{"formula": "interstitially incorporated Ru in amorphous Y2Si2O7", "case": "midgap Fermi level", "xc": "PBEsol on r²SCAN geometries", "remark": "not checked against measurements; a learned potential made the glass", "lowest-energy charge state [e]": 1}
{"formula": "surface reaction CH3OH(ad) → CH2OH(ad) + H(ad) on ethylbenzene-modified Ru(10-15) (1.8 molecules nm⁻²)", "case": "1.69 nm² cell, PhEt: ethylbenzene", "xc": "RPBE//rev-vdW-DF2", "activation barrier for the back reaction starting from separately adsorbed products [eV]": 1.05}
{"formula": "dried a-SiO2 slab with a free OH coverage of 1.4 nm⁻² and strained Si exposed at the surface", "case": "N atom (in C9H17N2Zr; bonded to 2 C and Zr; N-C 1.44 to 1.45 Å, N-Zr 2.05 Å) of reacted ZrCp(NMe2)3 (split into C9H17N2Zr (on O) and C2H6N (on Si)), adsorption density 0.69 nm⁻²", "xc": "r²SCAN ΔSCF on r²SCAN+rVV10 geometries", "remark": "not checked against measurements; one small patch, and a learned potential made the glass; the surface is metastable, as it has a lower form; other products may be lower", "N 1s core-level shift relative to N bonded to 2 C and Zr in gas-phase ZrCp(NMe2)3 [eV]": 0.31, "initial-state part of the N 1s shift (relative to N bonded to 2 C and Zr in gaseous ZrCp(NMe2)3) [eV]": 0.86, "final-state (screening) part of the N 1s shift (relative to N bonded to 2 C and Zr in gaseous ZrCp(NMe2)3) [eV]": -0.55}
{"formula": "dissociation of adsorbed CH3CH2CH2CH2 into adsorbed CH3CH2CH2CH and H on Rh(111)", "xc": "r²SCAN+rVV10//rev-vdW-DF2", "remark": "not checked against measurements; the slab's lower magnetic state isn't used", "reaction energy with each species adsorbed separately [eV]": -0.37}
{"formula": "Si(100)-2×1:H, with a single H on every dimer atom", "case": "reaction Si-H* + Ru(EtCp)(dmpd) → Si-Ru(EtCp)* + Hdmpd (Ru(EtCp)(dmpd) = (2,4-dimethylpentadienyl)(ethylcyclopentadienyl)ruthenium), 10 Pa gas pressure, 1.18 nm² cell", "xc": "transition-state theory on rev-vdW-DF2//r²SCAN+rVV10", "remark": "this method missed its lab check on sticking probabilities; crowded by its periodic images", "log10 of the site-normalised net rate (s⁻¹) at 150 °C, parallel reactions not considered": -11.8, "log10 of the site-normalised net rate (s⁻¹) at 250 °C, parallel reactions not considered": -9.6, "log10 of the site-normalised net rate (s⁻¹) at 350 °C, parallel reactions not considered": -8.2, "log10 of the site-normalised net rate (s⁻¹) at 450 °C, parallel reactions not considered": -7.1}
{"formula": "dissociative electron capture by gaseous MoF3Cl3 to give MoF2Cl3⁻ and atomic fluorine", "xc": "ωB97M-V//ωB97X-D3(BJ)", "remark": "not checked against measurements; unsure, as CCSD(T) disagrees", "0 K thermochemical threshold energy [eV]": -1.36}
{"formula": "one additional La atom in an amorphous SiO2 network carrying one OH group per six Si atoms", "case": "in charge state +2, EF = (E_VBM + E_CBM)/2, averaged over the most favourable site per cell", "xc": "HSE06 on r²SCAN geometries", "remark": "not checked against measurements; the glass is a bond-switching model; charge or spin leaves the guest in some cells", "E_sol vs. isolated La atom [eV]": -5.55}
{"formula": "amorphous In2O3", "case": "In atom (bonded to 5 O; 3.10 Å from the defect) at interstitial H (charge -1; as a hydroxyl; nearest metals In at 2.6 Å, In at 2.7 Å, In at 2.8 Å, In at 2.8 Å and In at 3.1 Å)", "xc": "DFT-r2SCAN", "remark": "not checked against measurements; a learned potential made the glass; it may ionize in a larger cell; metals trap two of the electrons, and in HSE06 such forms are almost never as stable as charge +1; includes a lasting rearrangement of the glass; without the cell's charged background, about 0.2 eV higher per unit of positive charge; with the core hole its sign may differ", "initial-state In 1s core-level binding energy shift relative to the In average in the defect-free film [eV]": 0.16, "initial-state indium 1s core-electron binding energy minus that of the same atom without the defect [eV]": -0.13}
{"formula": "amorphous In-Ga mixed oxide with a molar In-to-Ga ratio of 1:1", "case": "O atom (bonded to 2 In and 1 Ga; 3.47 Å from the defect) at interstitial H (charge -1; as H on metal; nearest metals Ga at 1.5 Å, In at 1.9 Å, In at 3.1 Å, Ga at 3.2 Å and Ga at 3.2 Å)", "xc": "DFT-r2SCAN", "remark": "such values missed their lab check; a learned potential made the glass; usually not the lowest form at this charge", "C_Q (e²qQ/h) of ¹⁷O [MHz]": -4.79, "quadrupolar asymmetry": 0.78}
{"formula": "V_Si near the SiO2/Si(110) interface", "case": "6.7 Å from interface 1 into the Si, bonded to 4 Si atoms", "xc": "DFT-HSE06", "remark": "one site in one model; shallow levels aren't counted; a nearby site is lower; a lower state of another sort isn't counted", "equilibrium charge state at EF = E_VBM of Si [e]": 1, "q at EF = E_CBM of Si [e]": -2}
{"formula": "rutile tin dioxide", "case": "Fe_Sn defect, charge +1, spin 3/2, about D2h symmetry, nucleus: Sn with 6 O at 2.05 to 2.15 Å, 3.72 Å from the atom with the most spin, mean of 4 alike", "xc": "DD-PBE0 on HSE06 geometries", "remark": "the ground state is unsure", "net unpaired spin inside the atomic Voronoi polyhedron [electrons]": 0.002}
{"formula": "HfZrO4 (HZO)", "sg": "Pc", "case": "Cu_Hf defect, polar orthorhombic phase, Hf and Zr in alternate (001) planes, charge -2, spin 1/2, about C1 symmetry, nucleus: O with 1 Cu at 2.11 Å, 2 Zr at 2.13 to 2.23 Å and 1 Hf at 2.21 Å, 2.11 Å from the atom with the most spin", "xc": "DFT-HSE06", "principal component of A(¹⁷O) with the smallest absolute value [MHz]": -22.5, "intermediate-magnitude principal value of the ¹⁷O hyperfine tensor [MHz]": -22.5, "principal component of A(¹⁷O) with the largest absolute value [MHz]": -46.9, "core contribution to the ¹⁷O Fermi contact term [MHz]": 6.01}
{"formula": "the reaction SiClOH* → SiOH* + Cl* on Si-terminated Mo3Si(110)", "xc": "harmonic transition-state theory on RPBE//rev-vdW-DF2", "log10(kf/s⁻¹) at 200 °C": 9.1, "log10(kf/s⁻¹) at 300 °C": 9.9, "log10(kf/s⁻¹) at 400 °C": 10.4, "log10 of the reverse rate coefficient in s⁻¹ per surface site at 300 °C, for unit coverages of the reacting species": 9.8}
{"formula": "amorphous Si3N4 with 4.3×10¹⁴ cm⁻² NH2 and 4.3×10¹⁴ cm⁻² NH", "case": "reaction [C2H3O2]* + WF6 → F* + [C2H3O2]WF5 at a full inhibitor layer of acetic acid (bound by AcOH + NH2* → C2H3O2* + NH3; 4.3 per nm²), 10 Pa gas pressure, 1.16 nm² cell", "xc": "transition-state theory on r²SCAN+rVV10", "remark": "not checked against measurements; a higher saddle may lie on the way; from a constrained structure, not a true saddle; its edge-sharing tetrahedra may be unusually reactive; one patch of a glass that a learned potential made; the slab has a lower form; with estimated vibrations", "log10 A (s⁻¹), reaction from the adsorbed state, 400 °C": 11.4, "log10 of the forward rate constant from the adsorbed state (s⁻¹) at 400 °C": 1.5}
{"formula": "SiH3SiH2 adsorbed on Si-terminated tetragonal MoSi2(112) precovered with 16.9 Si per nm²", "case": "1.24 nm² cell", "xc": "rev-vdW-DF2", "remark": "this method missed its lab check on clean surfaces; the surface itself rearranges; the layer rearranges into a lower form than its reference; the layer has a lower arrangement that the search missed", "reaction energy of formation from gaseous SiH4 and gaseous H2 [eV]": -0.97, "adsorption energy difference from the bare surface (positive if weaker) [eV]": -0.06}
{"formula": "reduced-density amorphous InGaZnO4 (ρ = 5.24 g cm⁻³)", "case": "Ga atom (bonded to 4 O at 1.81 to 1.86 Å) (the lower in coupling of 2 such), defect-free quenched configuration #8", "xc": "HSE06 on r²SCAN geometries", "remark": "such values missed their lab check; a learned potential made the glass", "gallium-71 quadrupolar coupling C_Q [MHz]": -7.3}
{"formula": "gaseous SiMe2(OtBu)⁻", "case": "singlet, anion of: (tert-butoxo)dimethylsilicon", "xc": "ωB97X-D3(BJ)", "ZPVE [eV]": 5.396}
{"formula": "a-In–Ga–Zn–O with cation ratio In:Ga:Zn = 2:1:2", "case": "O atom (bonded to 3 In and 1 Ga; 3.26 Å from the defect) at interstitial H (charge +1; as a hydroxyl; nearest metals In at 2.5 Å, In at 2.7 Å, In at 2.8 Å, Zn at 2.8 Å and In at 2.9 Å)", "xc": "DFT-r2SCAN", "remark": "not checked against measurements; a learned potential made the glass; includes a lasting rearrangement of the glass; without the cell's charged background, about 0.2 eV higher per unit of positive charge; with the core hole its sign may differ", "initial-state O 1s core-level binding energy shift relative to the O average in the defect-free film [eV]": 0.11, "initial-state oxygen 1s core-electron binding energy minus that of the same atom without the defect [eV]": 0.04}
{"formula": "reaction [Zr(OH)4(H2O)2] + Br⁻ + H⁺ ⇌ [ZrBr(OH)3(H2O)2] + H2O in aqueous solution", "xc": "LC-ωPBE-D3(BJ)/SMD//B3LYP-D4 with no outer waters and a literature proton hydration energy", "remark": "not checked against measurements, and ωB97M-V/SMD's mean absolute error on binding constants is 8.1 log units", "log K value for the reaction at 25 °C": 9.4}
{"formula": "Ti in place of one W atom 2.2 Å below the W(110) surface", "xc": "RPBE on rescaled rev-vdW-DF2 geometries", "remark": "the same calculation in rev-vdW-DF2 missed its lab check on pure metals", "ΔE_sub (Ti from Ti(s), W to W(s)) [eV]": -0.76, "segregation energy E_seg with respect to the same type of site at a depth of 4.4 Å (negative if this site is favoured) [eV]": 0.03}
{"formula": "gas-phase dissociative electron attachment e⁻ + TiEt → Ti + C2H5⁻", "xc": "r²SCAN-D4//ωB97X-D3(BJ)", "remark": "not checked against measurements; a ground state's spin is unsure", "0 K thermochemical threshold energy [eV]": 2.95}
{"formula": "perovskite BaTiO3 with 1 Al for Ti and 1 F for O in 8 formula units", "case": "lowest arrangement found, stress-free, space group Cm, pseudocubic axes a ≤ b ≤ c", "xc": "DFT-PBEsol", "remark": "not checked against measurements; the cell is polar, so this may be a frozen ferroelectric's response; includes local shifts around the defects", "point-charge polarization with formal ionic charges [μC/cm²]": 18.5}
{"formula": "Zn-Nb codoped zincblende GaN with 4.17% and 2.08% of the cations replaced, respectively", "case": "0 GPa, Ga45Zn2NbN48 quasirandom supercell, single configuration", "xc": "HSE06 on r²SCAN+rVV10 geometries", "remark": "not checked against measurements", "E − Ewz [meV per formula unit]": 28.7}
{"formula": "dissociation of gaseous GaHBr⁺ into GaH and Br⁺", "xc": "ωB97M-V//ωB97X-D3(BJ)", "remark": "not checked against measurements", "dissociation energy (T = 0 K) [eV]": 6.57}